Compound  Case  Theory  Remark  Adsorption energy difference from the bare surface (positive if weaker) [eV]
B(ads) on Ru(0001) predosed with B to 23.9 atoms per nm²  periodic surface cell of 1.59 square nanometres  r2SCAN+rVV10//rev-vdW-DF2  the same calculation in rev-vdW-DF2 missed its lab check on clean surfaces; the search may have missed a lower arrangement of the layer; the clean surface's cell may differ in width  -0.13
MoOCl3 adsorbed on Mo(110) with an Al precoverage of 14.3 nm⁻²  periodic surface cell of 1.12 square nanometres  optB88-vdW//rev-vdW-DF2  the same calculation in rev-vdW-DF2 missed its lab check on clean surfaces; it may split as it lands; an adsorbed state may be short-lived  1.76